According to PBEsol+D3(BJ), Sr6As3ICl2 (No. 12) (remark: doubtful: it includes the strain energy of another functional's geometry) has a mixing enthalpy with respect to R-3m Sr2AsCl and R-3m Sr2AsI of 16.58 meV/atom.